Computed values

Crystal; Case; Theory; Remark; Result
hydroxylated β-Ga2O3(010) at a terminal OH coverage of 5.8 nm⁻² and a bridging OH coverage of 5.8 nm⁻²; "Cl atom (in Cl3Hf; bonded to Hf; accepting an H bond from O) of the adsorbed product of the step O-H* + HfCl4 → O-HfCl3* + HCl, adsorbed at an areal density of 0.73/nm²"; r²SCAN+rVV10; the product may have lower forms; "r(Cl-Hf) 2.44 Å; hydrogen-bond distance to the H of the donor O–H group 2.38 Å; height above the topmost non-hydrogen atom of the adsorbate-free surface 0.4 Å"
(101)-oriented α-cristobalite SiO2 with a single-silanol surface concentration of 4.9 × 10¹⁴ cm⁻²; "Cl atom (in Cl2H3HfN2; bonded to Hf; one of 2 alike) of the adsorbed product of the step O-HfCl3* + N2H4 → O-HfCl2(NHNH2)* + HCl (earlier: HfCl4 binds at O-H and loses Cl as HCl), adsorbed at an areal density of 0.61/nm²"; r²SCAN+rVV10; the product may have lower forms; "r(Cl-Hf) 2.35 Å; height above the topmost non-hydrogen atom of the adsorbate-free surface 2.8 Å"
(10-10)-oriented AlN whose outermost Al atoms each carry one NH2 and whose outermost N atoms each carry one H; "Cl atom (bonded to Hf; one of 4 alike) of intact adsorbed HfCl4, adsorbed at an areal density of 1.08/nm²"; r²SCAN+rVV10; -; "r(Cl-Hf) 2.36 Å; height above the topmost non-hydrogen atom of the adsorbate-free surface 3.2 Å"
(0001) face of wurtzite-structure ZnO after hydroxylation, carrying 5.6 OH bridges per nm²; "Cl atom (in Cl3Hf; bonded to Hf) of the adsorbed product of the step O-H* + HfCl4 → O-HfCl3* + HCl, adsorbed at an areal density of 0.92/nm²"; r²SCAN+rVV10; "the slab has an unscreened polarization field; the product may have lower forms"; "r(Cl-Hf) 2.36 Å; height above the topmost non-hydrogen atom of the adsorbate-free surface 3.9 Å"